First-principles data

Q: What does r2SCAN meta-GGA give for In1 N3 Sc2(010) (Immm) (6.9 Å slab)?
A: The computed band-gap energy is 1.54 eV.

Task: estimate the DFT (PBEsol) result for N1 O1 Sc1 V1(11-20) (R3m) (4.5 Å slab) (remark: doubtful).
Answer: computed band-gap energy 0.00 eV

Task: estimate the DFT (PBE) result for wurtzite cuprous chloride (P63mc).
Answer: computed band-gap energy 0.54 eV
In experiments on CuCl (γ), the band gap is 3.4 eV (direct).

Q: What does DFT (PBE) give for Al1 Bi1 In1 Sb1(11-20) (R3m) (9.2 Å slab)?
A: The computed band-gap energy is 0.64 eV.

Task: estimate the r²SCAN+rVV10 result for a sheet of HfSeTe (P3m1) (3 layers).
Answer: computed band-gap energy 0.00 eV

Q: What does r2SCAN meta-GGA give for the (100) surface of In2AlAs2Sb (Imm2) (8.5 Å film)?
A: The computed band-gap energy is 1.26 eV.

Task: estimate the HSE06 hybrid DFT result for Al1 Ga1 P1 Sb1(11-20) (P3m1) (8.3 Å slab).
Answer: computed band-gap energy 1.85 eV

Task: estimate the HSE06 hybrid DFT result for Nb3 O8 Ta1 (Pmmm).
Answer: computed band-gap energy 0.00 eV